Simulation summary

Task: estimate the r2SCAN+rVV10 result for Na3Ga3SiSe8 in P-1.
Answer: shear elastic modulus 10 GPa and tensile modulus 26 GPa

Task: estimate the DFT-r2SCAN result for Ta6FeIr in Pm-3.
Answer: theoretical density 16.54 g/cm3, E_compound − E_competing phases 24 meV atom⁻¹, energy of cohesion 7.71 eV per atom and DOS at EF 0.63 per eV per atom

Q: What does DFT-r2SCAN give for NiPd₂Sr₅Zn₂ in Cmc2₁?
A: The formation energy per atom is -0.35 eV per atom.

Task: estimate the DFT-r2SCAN result for Nb₂S₃ in P6₃/mmc.
Answer: formation energy per atom -1.29 eV per atom

Task: estimate the DFT-PBEsol result for calcium metaborate-I.
Answer: theoretical density 2.73 g/cm3 and E_compound − E_competing phases 44 meV atom⁻¹
In experiments on it, the density is 2.7 g/cm³ (orthorhombic).

Task: estimate the DFT-HSE06 result for AlCdCuS₃ in Cm.
Answer: computed band gap Eg 1.93 eV

Q: What does a learned potential, on a structure that the potential relaxed and DFT didn't give for Al3Ti6N5 in R-3m?
A: The volume after relaxation with a machine-learning interatomic potential instead of DFT is 11.26 Å³ per atom, the formation energy from a machine-learning potential on its own relaxed structure without DFT relaxation is -1.338 eV per atom and the MLP-predicted formation energy with respect to competing phases for a structure relaxed by the MLP only, without DFT is 100 meV atom⁻¹.

Q: What does r2SCAN+rVV10 give for magnesium boron nitride in P6₃/mmc?
A: The magnetic moment per atom is 0.00 μB/atom.

Q: What does DFT-r2SCAN give for the (001) surface plane of CaIr₂Si₂ in P4/nmm?
A: The E_surf is 1.44 J m⁻².

Task: estimate the DFT-r2SCAN result for BaMg30B42 in P3.
Answer: magnetic moment per atom 0.00 μB/atom

Q: What does r2SCAN+rVV10 give for HfRu₂Si in Fm3̄m (elements: metals)?
A: The minimum site-exchange energy of two unlike atoms is 1.21 eV.

Task: estimate the DFT-r2SCAN result for B₄Ir₃Mg in Cmcm.
Answer: bulk modulus B 263 GPa

Q: What does DFT-HSE06 give for rock-salt lead selenide?
A: The formation energy per atom is -0.61 eV per atom.
In experiments on PbSe (Fm-3m), the formation enthalpy is -102.9 kJ/mol (298 K).

Q: What does DFT-r2SCAN give for the (111) surface of ScPtAs in F-43m?
A: The E_surf is 1.58 J m⁻².

Q: What does r2SCAN+rVV10 give for hafnium diantimonide in P4/nmm (face: (0 0 1), rich: Sb)?
A: The minimum surface energy among (001) terminations at the Sb-rich end of the chemical potential range is 0.57 J m⁻².

Q: What does DFT-r2SCAN give for AgScInO3(OH) in P21/m?
A: The theoretical density is 5.52 g/cm3, the E_compound − E_competing phases is 49 meV atom⁻¹ and the energy of cohesion is 4.86 eV per atom.

Task: estimate the DFT-HSE06 result for Ba3Sr6Mg6Cu6As4P8 in C2/m.
Answer: formation energy per atom -1.00 eV per atom

Q: What does DFT-r2SCAN give for the (011) surface plane of hafnium germanate in P2₁/c (remark: perhaps lowered by a distortion)?
A: The E_surf is 0.79 J m⁻².

Task: estimate the DFT-r2SCAN result for Y12O12(CN2)4TeSe in P-3m1.
Answer: magnetic moment per atom 0.00 μB/atom

Q: What does DFT-r2SCAN give for BSc₃Te₂Ti₃ in P6̄2m?
A: The theoretical density is 5.35 g/cm3, the E_compound − E_competing phases is 49 meV atom⁻¹, the energy of cohesion is 4.85 eV per atom and the DOS at EF is 0.07 per eV per atom.

Q: What does DFT-r2SCAN give for the (001) surface plane of Fe₃Mn₂O₂ in I4/mmm?
A: The E_surf is 1.29 J m⁻².

Q: What does DFT-r2SCAN give for the (101̄2) surface plane of MoN₂Zn in P6₃mc?
A: The E_surf is 2.20 J m⁻².

Task: estimate the DFT-r2SCAN result for NbRh3Ga2 in P4/nmm.
Answer: cell volume per atom 14.3 Å³ per atom

Task: estimate the DFT-PBEsol result for Ca12Si3O16(OH)4 in P-4.
Answer: theoretical density 3.15 g/cm3

Q: What does r2SCAN+U give for Ge2MoO6 in Pbcn?
A: The maximum magnetic moment on an individual atom is 1.08 μ_B, the net magnetization is 0.00 T and the E(lowest non-FM order) − E(FM) is -118 meV per magnetic atom.

Q: What does DFT-r2SCAN give for the (011) surface plane of Ba₆Hf₅O₁₈Ti in Amm2?
A: The E_surf is 1.23 J m⁻².

Q: What does DFT-r2SCAN give for AlO₁₂ScW₃ in P2₁3?
A: The theoretical density is 4.54 g/cm3, the E_compound − E_competing phases is 25 meV atom⁻¹ and the energy of cohesion is 6.54 eV per atom.

Q: What does r2SCAN+rVV10 give for CsISe₅Si₁₂Te₇Zr₁₂ in Amm2?
A: The surface energy weighted by Wulff facet area fractions is 0.40 J m⁻², the Wulff area ratio A_{hkl}/A_total for the dominant form is 79 %, the Wulff shape flatness is 7.57, the elongation of the Wulff shape is 1.01, the Wulff crystal sphericity is 0.51 and the E_f of a 5 nm nanoparticle is -0.938 eV per atom.

Q: What does DFT-r2SCAN give for CuScHf2N4 in Cmmm?
A: The cell volume per atom is 11.8 Å³ per atom.

Q: What does DFT-r2SCAN give for PbSn3O8 in Cmmm?
A: The cell volume per atom is 12.6 Å³ per atom.

Q: What does DFT-r2SCAN give for B₃Ir₂Mo₂Re in P3m1?
A: The bulk modulus B is 301 GPa.

Q: What does DFT-r2SCAN give for Mg₂Ru₂Ti in I4/mmm (remark: the magnetic order is undecided)?
A: The magnetic moment per atom is 0.08 μB/atom.